Calculated properties

With PBEsol, we obtain for orthorhombic Nb<sub>2</sub>O<sub>8</sub>TaV (Imm2) (remark: not the ground state; doubtful) a lowest q = 0 optical phonon frequency ν<sub>opt</sub> (minus sign if imaginary) of 97.86 1/cm.

With PBEsol, we obtain for monoclinic Ca<sub>2</sub>GaPt<sub>2</sub>Sn<sub>3</sub> (Cm) a lowest q = 0 optical phonon frequency ν<sub>opt</sub> (minus sign if imaginary) of 58.14 1/cm.